DFT results

hafnium oxide HfO2 [Pca2_1], Y–Ta defect pair (Y_Hf–Ta_Hf), in its lowest form at each charge by DFT-r2SCAN (remark: the supercell may bias an open shell's anisotropy; not checked against measurements) => lowest eigenvalue of the elastic dipole tensor in charge state -1, with the Fermi level at the VBM (positive for lattice expansion) 4.5 eV, elastic dipole P_mid (intermediate eigenvalue, positive for outward expansion of the crystal), charge -1, E_F = VBM 10.0 eV, largest principal value of the elastic dipole tensor in charge state -1 with the Fermi level at the VBM (positive for lattice expansion) 11.9 eV
4H-SiC, C–P defect pair (C_i–P_Si), in its lowest form at each charge by DD-r²SCAN (remark: the spin is unsure; not checked against measurements) => lowest eigenvalue of the elastic dipole tensor in charge state +1, with the Fermi level at the VBM (positive for lattice expansion) 8.4 eV, elastic dipole P_mid (intermediate eigenvalue, positive for outward expansion of the crystal), charge +1, E_F = VBM 9.0 eV, largest principal value of the elastic dipole tensor in charge state +1 with the Fermi level at the VBM (positive for lattice expansion) 29.1 eV
HfSiO4 [I41/amd], Al on Si's site next to F on O's site, in its lowest form at each charge by DFT-r2SCAN (remark: not checked against measurements) => P_min (q = 0), lowest principal value of the elastic dipole tensor P_ij (P > 0 for expansion) 2.2 eV, second-largest principal component of the elastic dipole tensor for charge state 0 (positive if the defect expands the lattice) 6.2 eV, largest principal value of the elastic dipole tensor in charge state 0 (positive for lattice expansion) 11.8 eV
α-Al2O3 [R-3c], C at an interstitial site, in its lowest form at each charge by DFT-r2SCAN (remark: not checked against measurements) => P_min (q = 0), lowest principal value of the elastic dipole tensor P_ij (P > 0 for expansion) 13.5 eV, second-largest principal component of the elastic dipole tensor for charge state 0 (positive if the defect expands the lattice) 15.7 eV, largest principal value of the elastic dipole tensor in charge state 0 (positive for lattice expansion) 27.9 eV
rutile SnO2, N–In defect pair (N_O–In_Sn), in its lowest form at each charge by DD-r²SCAN (remark: the supercell may bias an open shell's anisotropy; not checked against measurements) => lowest eigenvalue of the elastic dipole tensor in charge state +3, with the Fermi level at the VBM (positive for lattice expansion) 4.1 eV, elastic dipole P_mid (intermediate eigenvalue, positive for outward expansion of the crystal), charge +3, E_F = VBM 18.6 eV, largest principal value of the elastic dipole tensor in charge state +3 with the Fermi level at the VBM (positive for lattice expansion) 23.1 eV
monoclinic Ga2O3, S–Mg defect pair (S_O–Mg_Ga), in its lowest form at each charge by DFT-r2SCAN (remark: the pair may not be bound; not checked against measurements) => lowest eigenvalue of the elastic dipole tensor in charge state -1, with the Fermi level at the VBM (positive for lattice expansion) 12.9 eV, elastic dipole P_mid (intermediate eigenvalue, positive for outward expansion of the crystal), charge -1, E_F = VBM 15.3 eV, largest principal value of the elastic dipole tensor in charge state -1 with the Fermi level at the VBM (positive for lattice expansion) 21.4 eV
CuAu-I ordered InGaAs2, vacancy–Si defect pair (V_In–Si_In), an ordered alloy, in its lowest form at each charge by DD-r²SCAN (remark: not checked against measurements) => lowest eigenvalue of the elastic dipole tensor in charge state -2, with the Fermi level at the VBM (positive for lattice expansion) -18.7 eV, elastic dipole P_mid (intermediate eigenvalue, positive for outward expansion of the crystal), charge -2, E_F = VBM -17.2 eV, largest principal value of the elastic dipole tensor in charge state -2 with the Fermi level at the VBM (positive for lattice expansion) -13.4 eV
gallium arsenide GaAs, B–As defect pair (B_Ga–As_Ga), in its lowest form at each charge by DFT-r2SCAN => P_min (q = 0), lowest principal value of the elastic dipole tensor P_ij (P > 0 for expansion) -9.5 eV, second-largest principal component of the elastic dipole tensor for charge state 0 (positive if the defect expands the lattice) -7.5 eV, largest principal value of the elastic dipole tensor in charge state 0 (positive for lattice expansion) 1.7 eV